DFT results

[RPBE//r2SCAN+rVV10] bromine-terminated Si(001)-2×1 surface, neutral S atom on Si's site, slab model with a 2.36 nm² lateral cell (remark: r2SCAN+rVV10 missed its lab check; includes a rearrangement of the surface): segregation energy from the ninth atomic layer to the third atomic layer (under a dimer row) (negative if favourable) = -0.16 eV